According to r2SCAN+U, VSF3 in P21/c has an electron effective mass along a of 5.6 m₀ and an effective electron mass in the b direction of 17 m₀. At the r2SCAN+rVV10 level, SrMgTe2 in R-3m shows a conduction-band effective mass parallel to the ab plane of 0.49 m₀ and a c-axis electron effective mass of 0.30 m₀.